PBEsol predicts that Hf3HgB4Bi (P3m1) has a V/N of 14.3 A^3/atom.

r2SCAN+rVV10 gives TaGdCe2Rb8S12 (C2) a V/N of 28.8 A^3/atom.

r2SCAN+U predicts that CuGdO3 (R-3c) has a V/N of 10.9 A^3/atom.

r²SCAN predicts that ordered Mg0.25Zn2.75Pt (P4/mmm) has a V/N of 14.1 A^3/atom.

HSE06+D3 gives Ca5Cd4O9HF (P-3m1) a V/N of 12.6 A^3/atom.

r2SCAN+rVV10 predicts that CrGeO5 (P4/n) has a V/N of 11.3 A^3/atom.

HSE06 predicts that CaMgZn2N3H6F5 (P1) has a V/N of 14.7 A^3/atom.

optB86b-vdW predicts that WNb2Se2S4 (Cm) has a V/N of 19.6 A^3/atom.